Simulation summary

Q: What does DFT-r2SCAN give for YPTe [Pnma]?
A: The n(Y 4d) per atom summed over filled states is 2.0, the Y 4d-band center vs. EF (occupied states) is -3.28 eV, the n(P 3p) per atom summed over filled states is 3.5, the P 3p-band center vs. EF (occupied states) is -3.31 eV, the n(Te 5s) per atom summed over filled states is 1.7 and the Te 5s-band center vs. EF (occupied states) is -11.24 eV.

Task: estimate the DFT-r2SCAN result for ZrRuPtZn [F-43m, No. 216].
Answer: n(Zn 3d) per atom summed over filled states 10 and Zn 3d-band center vs. EF (occupied states) -7.35 eV

Q: What does DFT-r2SCAN give for LaYO3 [Ibca]?
A: The n(O 2p) per atom summed over filled states is 4.8 and the centre of gravity of the occupied O 2p states with respect to the top of the valence band is -1.30 eV.

Q: What does r2SCAN+U give for cubic Ni-I boracite (Ni3B7O13I)?
A: The n(Ni 3d) per atom summed over filled states is 8.2, the centre of gravity of the occupied Ni 3d states with respect to the top of the valence band is -2.67 eV, the n(B 2p) per atom summed over filled states is 1.1, the centre of gravity of the occupied B 2p states with respect to the top of the valence band is -5.79 eV, the n(O 2p) per atom summed over filled states is 5.0 and the centre of gravity of the occupied O 2p states with respect to the top of the valence band is -3.62 eV.

Q: What does DFT-r2SCAN give for Ca4C3S [P1, No. 1]?
A: The n(C 2p) per atom summed over filled states is 3.5, the n(S 3p) per atom summed over filled states is 5.4 and the S 3p-band center vs. EF (occupied states) is -4.50 eV.

Task: estimate the DFT-r2SCAN result for ZrTi2In4 [I4/mmm].
Answer: n(Zr 4d) per atom summed over filled states 3.1, Zr 4d-band center vs. EF (occupied states) -1.49 eV, n(Ti 3d) per atom summed over filled states 2.9, Ti 3d-band center vs. EF (occupied states) -1.39 eV, n(In 5s) per atom summed over filled states 1.1 and In 5s-band center vs. EF (occupied states) -6.26 eV

Q: What does DFT-r2SCAN give for Ba2PdCuZn6 [Fm-3m, No. 225]?
A: The n(Ba 5p) per atom summed over filled states is 6.0, the Ba 5p-band center vs. EF (occupied states) is -14.17 eV, the n(Pd 4d) per atom summed over filled states is 9.6, the Pd 4d-band center vs. EF (occupied states) is -3.64 eV, the n(Cu 3d) per atom summed over filled states is 9.8 and the Cu 3d-band center vs. EF (occupied states) is -3.78 eV.

Q: What does DFT-r2SCAN give for VPd2Pt5 [Pbam, No. 55]?
A: The n(V 3d) per atom summed over filled states is 3.7, the V 3d-band center vs. EF (occupied states) is -2.40 eV, the n(Pd 4d) per atom summed over filled states is 9.2, the Pd 4d-band center vs. EF (occupied states) is -3.20 eV, the n(Pt 5d) per atom summed over filled states is 8.9 and the Pt 5d-band center vs. EF (occupied states) is -3.43 eV.

Task: estimate the DFT-r2SCAN result for Ba3LaTi2O9 [P-3m1].
Answer: n(Ti 3d) per atom summed over filled states 2.0, Ti 3d-band center vs. EF (occupied states) -2.72 eV, n(O 2p) per atom summed over filled states 5.0 and O 2p-band center vs. EF (occupied states) -1.77 eV

Task: estimate the DFT-r2SCAN result for AlRh2O6 [P42/mnm, No. 136].
Answer: n(Al 3p) per atom summed over filled states 0.6, Al 3p-band center vs. EF (occupied states) -5.16 eV, n(Rh 4d) per atom summed over filled states 6.9, Rh 4d-band center vs. EF (occupied states) -3.56 eV, n(O 2p) per atom summed over filled states 4.9 and O 2p-band center vs. EF (occupied states) -3.91 eV

Task: estimate the DFT-r2SCAN result for β-MnNi.
Answer: n(Mn 3d) per atom summed over filled states 5.6, Mn 3d-band center vs. EF (occupied states) -3.10 eV, n(Ni 3d) per atom summed over filled states 8.8 and Ni 3d-band center vs. EF (occupied states) -2.92 eV

Task: estimate the DFT-r2SCAN result for ordered LaPdAs0.5P0.5 [P-6m2, No. 187].
Answer: n(As 4s) per atom summed over filled states 1.5, As 4s-band center vs. EF (occupied states) -11.56 eV, n(As 4p) per atom summed over filled states 3.8, As 4p-band center vs. EF (occupied states) -3.40 eV, n(P 3p) per atom summed over filled states 3.8 and P 3p-band center vs. EF (occupied states) -3.46 eV

Task: estimate the r2SCAN+rVV10 result for NiV2S6 [C2/m, No. 12].
Answer: n(Ni 3d) per atom summed over filled states 8.6, Ni 3d-band center vs. EF (occupied states) -2.21 eV, n(V 3d) per atom summed over filled states 3.8, V 3d-band center vs. EF (occupied states) -2.79 eV, n(S 3p) per atom summed over filled states 4.4 and S 3p-band center vs. EF (occupied states) -3.47 eV

Q: What does r2SCAN+U give for Sr3ZrV2O9 [C2, No. 5]?
A: The n(Zr 4d) per atom summed over filled states is 1.9, the centre of gravity of the occupied Zr 4d states with respect to the top of the valence band is -4.48 eV, the n(V 3d) per atom summed over filled states is 2.9, the centre of gravity of the occupied V 3d states with respect to the top of the valence band is -3.73 eV, the n(O 2p) per atom summed over filled states is 5.1 and the centre of gravity of the occupied O 2p states with respect to the top of the valence band is -3.51 eV.

Task: estimate the r2SCAN+rVV10 result for C18H11BF5NO [P-1].
Answer: n(C 2p) per atom summed over filled states 2.7, centre of gravity of the occupied C 2p states with respect to the top of the valence band -5.21 eV, n(H 1s) per atom summed over filled states 0.7, centre of gravity of the occupied H 1s states with respect to the top of the valence band -6.05 eV, n(B 2p) per atom summed over filled states 1.0 and centre of gravity of the occupied B 2p states with respect to the top of the valence band -7.34 eV

Task: estimate the DFT-r2SCAN result for HoCoGe2 [Cmcm, No. 63].
Answer: n(Ge 4p) per atom summed over filled states 2.9 and Ge 4p-band center vs. EF (occupied states) -3.57 eV

Q: What does DFT-r2SCAN give for Na3U2PuN6 [C2/m, No. 12]?
A: The n(Pu 5f) per atom summed over filled states is 4.9, the centre of gravity of the occupied Pu 5f states with respect to the top of the valence band is -1.61 eV, the n(N 2p) per atom summed over filled states is 3.8 and the centre of gravity of the occupied N 2p states with respect to the top of the valence band is -2.99 eV.

Q: What does DFT-r2SCAN give for Cs2KIn3F12 [R-3m, No. 166]?
A: The n(Cs 5p) per atom summed over filled states is 5.9, the centre of gravity of the occupied Cs 5p states with respect to the top of the valence band is -4.21 eV, the n(K 3p) per atom summed over filled states is 6.0, the centre of gravity of the occupied K 3p states with respect to the top of the valence band is -9.05 eV, the n(In 5s) per atom summed over filled states is 0.4 and the centre of gravity of the occupied In 5s states with respect to the top of the valence band is -4.06 eV.

Q: What does DFT-r2SCAN give for BaFe8As4 [I4/m, No. 87]?
A: The n(Ba 5p) per atom summed over filled states is 6.0, the Ba 5p-band center vs. EF (occupied states) is -13.98 eV, the n(Fe 3d) per atom summed over filled states is 6.7, the Fe 3d-band center vs. EF (occupied states) is -2.88 eV, the n(As 4s) per atom summed over filled states is 1.7 and the As 4s-band center vs. EF (occupied states) is -11.94 eV.

Q: What does r2SCAN+U give for CaFeTi(PO4)3 [R3c, No. 161]?
A: The n(Fe 3d) per atom summed over filled states is 5.6, the centre of gravity of the occupied Fe 3d states with respect to the top of the valence band is -5.64 eV, the n(Ti 3d) per atom summed over filled states is 1.9, the centre of gravity of the occupied Ti 3d states with respect to the top of the valence band is -4.15 eV, the n(P 3p) per atom summed over filled states is 1.0 and the centre of gravity of the occupied P 3p states with respect to the top of the valence band is -5.25 eV.

Task: estimate the DFT-r2SCAN result for Zr4CoNiP2 [Pm].
Answer: n(Zr 4d) per atom summed over filled states 3.1, Zr 4d-band center vs. EF (occupied states) -2.11 eV, n(Co 3d) per atom summed over filled states 7.8, Co 3d-band center vs. EF (occupied states) -2.01 eV, n(Ni 3d) per atom summed over filled states 8.8 and Ni 3d-band center vs. EF (occupied states) -2.33 eV

Task: estimate the DFT-r2SCAN result for MgPdAs [P4/nmm, No. 129].
Answer: n(Pd 4d) per atom summed over filled states 9.4, Pd 4d-band center vs. EF (occupied states) -3.30 eV, n(As 4s) per atom summed over filled states 1.7, As 4s-band center vs. EF (occupied states) -11.44 eV, n(As 4p) per atom summed over filled states 4.2 and As 4p-band center vs. EF (occupied states) -3.52 eV

Task: estimate the DFT-r2SCAN result for Sr2H3Br [P-3m1, No. 164].
Answer: n(H 1s) per atom summed over filled states 1.7, centre of gravity of the occupied H 1s states with respect to the top of the valence band -2.79 eV, n(Br 4p) per atom summed over filled states 5.7 and centre of gravity of the occupied Br 4p states with respect to the top of the valence band -4.52 eV

Q: What does DFT-r2SCAN give for Pt2GaAl3 [Pmc21]?
A: The n(Pt 5d) per atom summed over filled states is 9.0, the Pt 5d-band center vs. EF (occupied states) is -4.80 eV, the n(Ga 4s) per atom summed over filled states is 1.1, the Ga 4s-band center vs. EF (occupied states) is -6.95 eV, the n(Ga 4p) per atom summed over filled states is 2.1 and the Ga 4p-band center vs. EF (occupied states) is -4.49 eV.